[r2SCAN] CsBeBr2Cl (space group Cmc21): mean electronic relative permittivity = 2.672, long-wavelength refractive index (mean over directions) = 1.635